Simulation summary

| formula | case | theory | remark | result |
|---|---|---|---|---|
| cubic gallium arsenide | C substituting for Ga (C(Ga)), electrically neutral, paramagnetic with 1 unpaired e⁻ | HSE06 | from a small supercell, whose images affect the defect strongly | minimum carbon–arsenic separation r_min 2.14 angstrom; bond-stretching force constant k between C and its nearest As neighbor 4.2 eV/Å²; 2nd to 4th shortest C–As interatomic distance 2.14 angstrom; C–As stretching force constant for the 2nd to 4th nearest As atoms 2.8 eV/Å² |
| cubic aluminum arsenide | C substituting for Al (C(Al)), charge state +1 | HSE06 | - | C–As distance to the 4 nearest As neighbors 2.11 angstrom; stretching force constant between carbon and each of its 4 nearest arsenic atoms 4.8 eV/Å² |
| c-boron arsenide | C substituting for B (C(B)), electrically neutral, paramagnetic with 1 unpaired e⁻ | PBEsol | rough, as its electronic state depends on the k-points | C–As distance to the 4 nearest As neighbors 2.07 angstrom |